Relaxed structures from a DFT study of the aqueous equilibrium [Ir(H2O)6]³⁺ + C6H4N3⁻ ⇌ [Ir(C6H5N3)(OH)(H2O)4]²⁺ + H2O; ligand, in any protonation state: benzotriazole

They can include metastable forms and fragments. Learned potentials proposed many of the starting structures.

A dissolved species (6 C, 14 H, 1 Ir, 3 N and 5 O atoms, charge +2, singlet), relaxed in B3LYP-D4 in a continuum of water:
29
pbc="F F F"
Ir 1.456 -0.409 -0.882
C -1.311 0.833 2.026
C -2.607 1.143 2.47
C -3.617 0.999 1.533
C -3.358 0.563 0.204
C -2.079 0.26 -0.234
C -1.045 0.405 0.709
N 0.318 0.201 0.646
N 0.871 0.465 1.799
N -0.086 0.841 2.627
H -2.797 1.474 3.491
H -4.646 1.225 1.819
H -4.196 0.467 -0.49
H -1.881 -0.072 -1.252
O 2.651 -1.007 -2.507
O 2.742 1.096 -0.645
O 0.438 0.846 -2.166
O 0.13 -2.048 -1.223
O 2.519 -1.651 0.385
H 3.514 -0.554 -2.506
H 3.481 -1.57 0.244
H 0.591 -2.857 -1.507
H 2.771 1.353 0.29
H 0.923 1.691 -2.231
H 2.378 -1.448 1.33
H -0.541 -1.876 -1.907
H 0.375 0.501 -3.076
H 2.85 -1.96 -2.535
H 0.155 1.09 3.588

A dissolved species (6 C, 14 H, 1 Ir, 3 N and 5 O atoms, charge +2, singlet), relaxed in B3LYP-D4 in a continuum of water:
29
pbc="F F F"
Ir -1.126 -1.049 1.332
C 1.478 0.37 -1.41
C 2.545 0.376 -2.335
C 2.814 1.577 -2.97
C 2.056 2.755 -2.708
C 1.006 2.764 -1.805
C 0.719 1.547 -1.15
N -0.226 1.225 -0.225
N -0.02 -0.053 0.029
N 0.968 -0.624 -0.633
H 3.126 -0.526 -2.536
H 3.63 1.63 -3.695
H 2.316 3.674 -3.239
H 0.425 3.666 -1.604
O -2.15 0.712 1.676
O 0.141 -0.561 2.885
O -2.474 -1.606 -0.125
O -2.282 -2.154 2.724
O -0.006 -2.726 0.879
H -3.106 0.667 1.488
H -1.759 1.36 1.037
H 0.157 0.393 3.088
H 1.07 -0.816 2.728
H -2.847 -0.854 -0.623
H -2.099 -2.211 -0.792
H -2.284 -1.772 3.62
H -3.218 -2.241 2.47
H 0.69 -2.406 0.252
H 0.456 -3.12 1.642

A dissolved species (6 C, 14 H, 1 Ir, 3 N and 5 O atoms, charge +2, singlet), relaxed in B3LYP-D4 in a continuum of water:
29
pbc="F F F"
Ir -0.847 1.069 1.072
C 1.467 -0.684 -1.972
C 2.046 -1.779 -2.633
C 1.815 -3.021 -2.063
C 1.039 -3.176 -0.881
C 0.47 -2.095 -0.229
C 0.7 -0.829 -0.798
N 0.305 0.445 -0.444
N 0.766 1.316 -1.3
N 1.457 0.659 -2.212
H 2.639 -1.651 -3.54
H 2.239 -3.911 -2.533
H 0.89 -4.18 -0.479
H -0.121 -2.21 0.679
O -1.779 2.429 -0.281
O -0.104 -0.192 2.431
O -2.271 -0.346 0.572
O 0.594 2.464 1.563
O -2.033 1.776 2.66
H 0.813 -0.417 2.213
H -2.039 3.27 0.134
H -1.793 1.329 3.493
H 0.215 3.302 1.888
H -2.173 -1.148 1.119
H 1.9 1.177 -2.973
H 1.172 2.14 2.279
H -1.195 2.674 -1.023
H -3.183 -0.035 0.716
H -2.989 1.625 2.544

A dissolved species (6 C, 14 H, 1 Ir, 3 N and 5 O atoms, charge +2, singlet), relaxed in B3LYP-D4 in a continuum of water:
29
pbc="F F F"
Ir -1.409 0.25 -0.953
C 1.452 -0.493 2.042
C 2.767 -0.653 2.509
C 3.767 -0.5 1.562
C 3.479 -0.2 0.202
C 2.182 -0.042 -0.257
C 1.158 -0.193 0.696
N -0.219 -0.111 0.618
N -0.752 -0.338 1.787
N 0.228 -0.567 2.642
H 2.977 -0.884 3.553
H 4.81 -0.612 1.866
H 4.309 -0.091 -0.498
H 1.96 0.195 -1.297
O -2.65 0.597 -2.615
O -0.225 1.62 -1.796
O -2.745 -1.24 -0.214
O -0.443 -1.225 -2.033
O -2.347 1.733 0.137
H 0.003 -0.766 3.617
H -3.572 0.812 -2.389
H -2.321 1.354 -3.135
H 0.284 2.087 -1.117
H -3.681 -1.058 -0.413
H -2.698 -1.342 0.754
H -1.035 -1.668 -2.668
H 0.285 -0.852 -2.565
H -2.26 2.605 -0.291
H -3.303 1.584 0.256

A dissolved species with 12 outer waters (6 C, 38 H, 1 Ir, 3 N and 17 O atoms, charge +2, singlet), relaxed in B3LYP-D4 in a continuum of water:
65
pbc="F F F"
Ir -0.263 -0.591 0.63
C 1.357 -2.505 -2.763
C 1.683 -3.641 -3.524
C 1.358 -4.864 -2.961
C 0.733 -4.961 -1.688
C 0.409 -3.843 -0.938
C 0.732 -2.593 -1.5
N 0.566 -1.292 -1.065
N 1.048 -0.472 -1.96
N 1.518 -1.169 -2.975
H 2.165 -3.554 -4.499
H 1.588 -5.782 -3.506
H 0.501 -5.952 -1.291
H -0.068 -3.925 0.034
O -1.448 0.773 -0.458
O 0.779 -1.928 1.759
O -1.81 -1.955 0.429
O 1.258 0.787 0.819
O -1.035 0.19 2.411
H 1.632 -2.143 1.355
H -1.871 1.469 0.114
H -0.648 -0.217 3.225
H 0.869 1.708 0.915
H -1.747 -2.65 1.139
H 1.868 -0.64 -3.815
H 1.775 0.673 1.675
H -0.947 1.301 -1.136
H -2.727 -1.544 0.489
H -2.015 0.301 2.52
O 2.533 0.791 3.143
H 2.314 1.714 3.399
H 1.965 0.225 3.711
O -2.346 2.829 1.039
H -2.742 3.555 0.534
H -1.408 3.097 1.228
O -0.097 2.088 -4.94
H -0.89 1.651 -5.291
H -0.045 2.931 -5.418
O 0.634 -0.959 4.171
H 0.51 -1.604 4.882
H 0.799 -1.477 3.327
O -4.236 -0.959 0.609
H -4.513 -0.525 -0.212
H -4.139 -0.232 1.27
O 0.303 3.217 1.288
H 0.794 3.449 2.108
H 0.644 3.792 0.556
O 2.142 0.406 -5.105
H 2.94 0.947 -5.005
H 1.392 1.046 -5.097
O -1.115 -3.706 2.333
H -1.454 -3.498 3.217
H -0.287 -3.16 2.233
O 1.042 4.462 -1.003
H 0.792 3.646 -1.505
H 1.997 4.561 -1.136
O -3.599 0.919 2.464
H -4.068 1.156 3.278
H -3.297 1.762 2.046
O 0.137 2.164 -2.17
H -0.062 2.217 -3.133
H 0.719 1.375 -2.098
O 1.741 3.455 3.652
H 2.443 4.12 3.739
H 1.197 3.561 4.449

A dissolved species with 12 outer waters (6 C, 38 H, 1 Ir, 3 N and 17 O atoms, charge +2, singlet), relaxed in B3LYP-D4 in a continuum of water:
65
pbc="F F F"
Ir -0.582 -0.289 0.443
C 2.061 1.595 -2.109
C 3.208 1.842 -2.893
C 3.266 3.066 -3.539
C 2.223 4.03 -3.423
C 1.093 3.798 -2.657
C 1.024 2.555 -1.992
N 0.072 2.016 -1.185
N 0.518 0.814 -0.847
N 1.698 0.515 -1.364
H 4.005 1.102 -2.981
H 4.134 3.306 -4.158
H 2.325 4.978 -3.956
H 0.292 4.534 -2.567
O -1.514 1.515 0.879
O 0.764 0.082 1.972
O -1.967 -0.747 -1.016
O -1.782 -1.388 1.748
O 0.248 -2.139 0.076
H -2.498 1.529 0.685
H -1.119 2.14 0.219
H 0.681 1.016 2.327
H 1.726 -0.045 1.668
H -2.311 0.081 -1.461
H -1.544 -1.27 -1.758
H -1.369 -1.515 2.643
H -2.715 -1.036 1.86
H 0.902 -2.232 -0.668
H 0.593 -2.623 0.882
O 1.076 -3.443 2.229
H 0.631 -2.949 2.964
H 0.748 -4.354 2.275
O -0.577 -1.404 6.557
H -0.13 -2.079 7.092
H -1.51 -1.466 6.816
O -4.252 -0.49 1.924
H -4.883 -1.178 1.664
H -4.317 0.201 1.227
O 1.743 -2.112 -2.095
H 1.965 -1.162 -1.908
H 2.574 -2.579 -2.267
O 0.314 2.54 2.834
H -0.582 2.539 2.45
H 0.182 2.612 3.792
O 3.154 -0.253 1.028
H 2.894 -0.142 0.092
H 3.393 -1.209 1.137
O -4.053 1.595 0.122
H -4.53 2.42 0.302
H -3.843 1.601 -0.836
O -2.627 1.512 -2.276
H -2.372 1.164 -3.169
H -1.818 1.96 -1.957
O 3.692 -2.873 1.554
H 3.922 -3.425 0.792
H 2.791 -3.167 1.823
O -0.809 -1.93 -3.101
H -1.167 -2.783 -3.392
H 0.139 -2.093 -2.881
O -1.573 0.363 -4.504
H -1.278 -0.488 -4.106
H -2.12 0.114 -5.264
O -0.197 -1.718 3.868
H -0.327 -1.606 4.842
H 0.311 -0.948 3.544

A dissolved species (6 C, 14 H, 1 Ir, 3 N and 5 O atoms, charge +2, singlet), relaxed in B3LYP-D4 in a continuum of water:
29
pbc="F F F"
Ir -0.405 -0.319 -1.693
C 0.22 1.235 2.167
C 0.668 1.157 3.496
C 1.243 -0.047 3.869
C 1.371 -1.136 2.963
C 0.929 -1.058 1.653
C 0.345 0.161 1.262
N -0.198 0.604 0.072
N -0.627 1.831 0.2
N -0.384 2.218 1.438
H 0.564 1.997 4.183
H 1.611 -0.168 4.891
H 1.833 -2.06 3.316
H 1.022 -1.894 0.961
O -1.046 -2.045 -0.92
O 1.54 -1.012 -1.598
O 0.329 1.434 -2.666
O -0.599 -1.285 -3.552
O -2.353 0.343 -1.847
H 1.569 -1.946 -1.318
H -1.411 -1.901 -0.034
H -2.529 1.181 -1.379
H -0.95 -2.189 -3.441
H -0.653 3.159 1.73
H -0.117 1.621 -3.511
H -1.213 -0.839 -4.163
H 1.989 -0.979 -2.463
H -2.98 -0.308 -1.479
H 0.23 2.246 -2.137

A dissolved species (6 C, 14 H, 1 Ir, 3 N and 5 O atoms, charge +2, singlet), relaxed in B3LYP-D4 in a continuum of water:
29
pbc="F F F"
Ir -0.533 0.006 -1.96
C -0.143 -0.086 2.06
C -0.519 -0.168 3.418
C 0.497 -0.076 4.354
C 1.861 0.093 3.972
C 2.245 0.174 2.645
C 1.22 0.081 1.678
N 1.259 0.125 0.319
N 0 -0.008 -0.054
N -0.882 -0.138 0.918
H -1.563 -0.298 3.71
H 0.255 -0.134 5.418
H 2.619 0.162 4.756
H 3.289 0.304 2.352
O 1.478 0.076 -2.431
O -0.456 -2.051 -2.084
O -2.498 -0.067 -1.325
O -1.048 0.036 -4.016
O -0.658 2.065 -1.97
H -2.447 -0.177 -0.343
H -1.354 2.415 -1.382
H -1.388 -0.816 -4.344
H 1.94 0.184 -1.562
H -0.794 -2.513 -1.294
H -3.006 -0.826 -1.67
H -1.727 0.697 -4.242
H 0.445 -2.395 -2.232
H 0.168 2.507 -1.699
H 1.74 0.831 -2.991

A dissolved species (6 C, 14 H, 1 Ir, 3 N and 5 O atoms, charge +2, singlet), relaxed in B3LYP-D4 in a continuum of water:
29
pbc="F F F"
Ir -1.069 -0.501 1.287
C 0.696 1.447 -1.988
C 1.753 1.683 -2.882
C 2.896 0.926 -2.681
C 2.992 -0.033 -1.634
C 1.95 -0.264 -0.752
C 0.785 0.501 -0.946
N -0.427 0.547 -0.289
N -1.214 1.427 -0.848
N -0.56 1.967 -1.859
H 1.67 2.418 -3.683
H 3.751 1.065 -3.345
H 3.918 -0.601 -1.526
H 2.022 -0.996 0.051
O -1.723 -1.576 2.975
O -0.415 -2.308 0.353
O -2.888 -0.804 0.35
O 0.728 -0.184 2.251
O -1.701 1.134 2.238
H -3.091 -0.121 -0.318
H -1.017 2.685 -2.424
H -2.196 -2.402 2.768
H -2.33 -1.052 3.528
H -1.05 -3.039 0.451
H 0.433 -2.648 0.689
H -3.632 -0.782 0.981
H 0.989 -0.918 2.838
H 0.636 0.602 2.824
H -1.908 1.826 1.592

A dissolved species (6 C, 14 H, 1 Ir, 3 N and 5 O atoms, charge +2, singlet), relaxed in B3LYP-D4 in a continuum of water:
29
pbc="F F F"
Ir -0.436 -0.286 -1.642
C 0.285 1.238 2.212
C 0.767 1.144 3.527
C 1.328 -0.072 3.88
C 1.411 -1.159 2.965
C 0.933 -1.066 1.668
C 0.359 0.165 1.3
N -0.206 0.625 0.127
N -0.599 1.862 0.268
N -0.314 2.238 1.501
H 0.7 1.983 4.221
H 1.722 -0.205 4.89
H 1.866 -2.093 3.3
H 0.991 -1.898 0.968
O -0.97 -2.06 -0.894
O 1.545 -0.877 -1.598
O 0.185 1.522 -2.588
O -0.638 -1.243 -3.504
O -2.42 0.288 -1.651
H 1.628 -1.799 -1.29
H -1.357 -1.95 -0.012
H -3.006 -0.48 -1.515
H -1.004 -2.14 -3.389
H -0.55 3.185 1.801
H -0.277 1.708 -3.425
H -1.241 -0.79 -4.121
H 1.963 -0.85 -2.478
H -2.705 0.7 -2.487
H 0.04 2.31 -2.032

A dissolved species with 12 outer waters (6 C, 38 H, 1 Ir, 3 N and 17 O atoms, charge +2, singlet), relaxed in B3LYP-D4 in a continuum of water:
65
pbc="F F F"
Ir -0.284 -0.587 0.374
C 1.081 0.993 -3.286
C 2.08 1.222 -4.248
C 3.308 0.634 -3.998
C 3.542 -0.152 -2.836
C 2.559 -0.375 -1.887
C 1.303 0.216 -2.13
N 0.114 0.227 -1.428
N -0.765 0.947 -2.077
N -0.214 1.401 -3.183
H 1.889 1.827 -5.135
H 4.124 0.776 -4.711
H 4.532 -0.59 -2.69
H 2.741 -0.975 -0.999
O -0.597 -1.385 2.286
O 0.747 -2.324 -0.184
O -2.076 -1.433 -0.25
O 1.509 0.202 1.037
O -1.279 1.099 0.96
H -2.649 -0.812 -0.79
H -0.773 2.053 -3.797
H -0.742 -2.374 2.29
H -1.37 -0.958 2.732
H 0.109 -3.044 -0.417
H 1.294 -2.697 0.573
H -2.662 -1.698 0.527
H 1.778 -0.183 1.923
H 1.425 1.188 1.144
H -1.897 1.357 0.259
O -1.646 3.266 -4.533
H -1.614 3.93 -3.795
H -2.584 3.05 -4.647
O -3.484 0.295 -1.693
H -2.658 0.78 -1.915
H -3.992 0.898 -1.128
O 2.058 -1.015 3.304
H 1.142 -1.065 3.627
H 2.613 -0.652 4.04
O 1.045 3.962 -1.404
H 1.702 4.665 -1.293
H 0.948 3.558 -0.506
O -1.29 4.95 -2.43
H -0.462 4.6 -2.011
H -1.973 4.868 -1.748
O -3.736 -2.044 1.701
H -3.542 -1.29 2.303
H -3.433 -2.831 2.18
O -0.775 -4.038 2.176
H -1.382 -4.526 2.753
H -1.05 -4.237 1.253
O 1.999 -3.397 1.884
H 1.165 -3.796 2.203
H 2.141 -2.62 2.471
O -1.27 -4.084 -0.551
H -1.857 -3.328 -0.749
H -1.405 -4.739 -1.252
O 3.694 -0.042 5.251
H 3.583 0.907 5.425
H 3.576 -0.463 6.118
O -2.693 0.155 2.973
H -2.737 0.711 3.765
H -2.242 0.689 2.253
O 0.732 2.751 1.036
H 0.755 3.313 1.825
H -0.151 2.263 1.053

A dissolved species with 12 outer waters (6 C, 38 H, 1 Ir, 3 N and 17 O atoms, charge +2, singlet), relaxed in B3LYP-D4 in a continuum of water:
65
pbc="F F F"
Ir 0.266 0.346 -0.574
C 1.86 -0.054 3.191
C 2.054 -0.501 4.515
C 3.154 0.005 5.188
C 4.049 0.932 4.579
C 3.868 1.378 3.28
C 2.751 0.87 2.583
N 2.296 1.101 1.323
N 1.205 0.367 1.2
N 0.896 -0.348 2.276
H 1.367 -1.21 4.98
H 3.346 -0.311 6.216
H 4.9 1.297 5.159
H 4.553 2.088 2.812
O 2.089 0.915 -1.381
O 0.697 -1.644 -0.885
O -1.635 -0.094 0.106
O -0.492 0.255 -2.514
O -0.195 2.348 -0.321
H -1.78 0.122 1.076
H -1.123 2.506 -0.634
H -1.041 -0.557 -2.716
H 2.607 1.256 -0.614
H 0.596 -2.221 -0.077
H -1.912 -1.058 -0.038
H -0.895 1.07 -2.908
H 1.58 -1.792 -1.312
H -0.224 2.595 0.658
H 1.932 1.685 -2.026
O -0.485 2.937 2.221
H -0.99 2.141 2.513
H 0.344 2.91 2.725
O 1.523 2.789 -3.105
H 0.545 2.841 -3.183
H 1.805 3.678 -2.837
O 2.849 -1.596 -2.433
H 3.73 -1.95 -2.234
H 2.889 -0.636 -2.246
O -3.572 -2.511 -4.837
H -3.628 -1.805 -5.502
H -4.453 -2.528 -4.43
O 0.074 -2.876 1.364
H 0.64 -3.568 1.738
H 0.279 -2.051 1.873
O -2.784 2.294 -1.092
H -2.761 1.376 -0.755
H -3.434 2.763 -0.548
O -1.583 -2.105 -2.972
H -2.286 -2.241 -3.65
H -0.752 -2.492 -3.343
O -1.744 0.529 2.653
H -2.441 0.205 3.277
H -0.923 0.023 2.833
O -2.263 -2.577 -0.35
H -1.528 -2.983 0.147
H -1.986 -2.573 -1.299
O -3.683 -0.312 4.381
H -4.161 -1.098 4.07
H -4.373 0.36 4.499
O -1.298 2.642 -3.398
H -1.735 2.749 -4.256
H -1.995 2.748 -2.716
O 0.855 -3.018 -3.9
H 1.577 -2.493 -3.495
H 0.978 -2.921 -4.856
